Calculated properties

In2B2P3Sb [Amm2]
functional: PBEsol
formation energy from the elements: 0.16 eV/atom

AuNiAl$_{4}$ [Cccm]
functional: PBEsol
formation energy from the elements: -0.37 eV/atom

W$_{3}$Mo$_{5}$N$_{8}$ [Pmm2], Pmm2 order with 31% unlike pairs
functional: r2SCAN+SOC
remark: doubtful: it includes the strain energy of another functional's geometry
formation energy from the elements: -0.45 eV/atom

WSeTe [R3m]
functional: PBE
remark: doubtful: it includes the strain energy of another functional's geometry
formation energy from the elements: -0.21 eV/atom

Sn$_{3}$Pb$_{2}$Si [Cm]
functional: LDA
remark: doubtful: it includes the strain energy of another functional's geometry
formation energy from the elements: 0.20 eV/atom

PtNi5 [P2/m]
functional: TPSS
remark: doubtful: it includes the strain energy of another functional's geometry
formation energy from the elements: 0.00 eV/atom

Sn4SiC3 [P3m1]
functional: PBEsol
formation energy from the elements: 1.04 eV/atom

Al10 Fe2 Tm1 [Cmcm, No. 63]
functional: PBE
formation energy from the elements: -0.35 eV/atom

Ru2TiAl3 [Pmmm]
functional: PBE
formation energy from the elements: -0.52 eV/atom

LaScAl2O6 [P21/c]
functional: PW91
remark: doubtful: it includes the strain energy of another functional's geometry
formation energy from the elements: -3.19 eV/atom

CsCdI$_{2}$Br [C2]
functional: LDA
formation energy from the elements: -1.31 eV/atom

Ca$_{2}$TiNbO$_{6}$ [P4/mmm]
functional: PBE
formation energy from the elements: -3.00 eV/atom